First-principles data

Formula  Space group  Method  Enthalpy of formation [eV atom⁻¹]
Sn4S2SeTe  C2/m  PET-OMat-S (machine-learned potential)  -0.38